formula, space group, method, N(E) within ~0.2 eV of EF [states/eV per atom], average Fermi velocity [10⁵ m/s]
intermetallic BaYIn₂, P4/mmm, OFR2, 0.694, 4.468